[vdW-DF2] SiBr4/Cu(111), clean surface, coverage 1.14 per nm², reacted: split into SiBr3 (on Cu) and Br (on Cu), 1 Br-Si bond opened (remark: the same calculation in r2SCAN+rVV10 missed its lab check; other products may be lower): adsorption energy with surface reaction, referenced to the gas-phase molecule (exothermic negative) = -1.17 eV
[vdW-DF2] O2/cubic TaN(100) adsorption system (bare surface, distorted), coverage 0.65 per nm², reacted: split into 2 × O (on Ta), 1 O-O bond opened (remark: the same calculation in r2SCAN+rVV10 missed its lab check; the thin slab distorts; the surface is metastable, as it has a lower form; other products may be lower): adsorption energy with surface reaction, referenced to the gas-phase molecule (exothermic negative) = -8.85 eV
[HSE06-D3//r2SCAN+rVV10] O2 on a-Si3N4 with 4.3 NH2 and 4.3 NH per nm², coverage 0.86 per nm², reacted: split into O (on N) and O (on Si), 1 O-O bond opened (remark: not checked against measurements; one small patch, and a learned potential made the glass; the surface is metastable, as it has a lower form; other products may be lower): adsorption energy with surface reaction, referenced to the gas-phase molecule (exothermic negative) = -0.11 eV
[r2SCAN+rVV10] NF3/a-InGaZnO4, clean amorphous surface, coverage 0.86 per nm², reacted: split into NO (with O from the surface, on O), F (on In and Zn) and 2 × F (on Ga), 3 F-N bonds opened (remark: not checked against measurements; one small patch, and a learned potential made the glass; other products may be lower): adsorption energy with surface reaction, referenced to the gas-phase molecule (exothermic negative) = -5.98 eV